Simulation summary

[r2SCAN] cubic boron arsenide [F-43m, No. 216], Sb substitutional on B (Sb_B), in the q = 0 charge state (remark: such values missed their lab check, which had only other elements): average change in boron 1s binding energy from its perfect-crystal value for 3 atoms 3.3 Å from the defect center (initial-state approximation) = -0.07 eV, average change in boron 1s binding energy from its perfect-crystal value for 6 atoms 3.5 Å from the defect center (initial-state approximation) = 0.15 eV, average change in boron 1s binding energy from its perfect-crystal value for 3 atoms 3.7 Å from the defect center (initial-state approximation) = 0.18 eV
[r2SCAN] BN [F-43m], vacancy of N next to interstitial H, charge 0 (remark: such values missed their lab check, which had only other elements): initial-state B 1s BE shift vs. pristine bulk (one atom, 1.4 Å from defect center) = -2.34 eV, average change in boron 1s binding energy from its perfect-crystal value for 3 atoms 1.8 Å from the defect center (initial-state approximation) = 0.14 eV, average change in boron 1s binding energy from its perfect-crystal value for 3 atoms 3.7 Å from the defect center (initial-state approximation) = -0.26 eV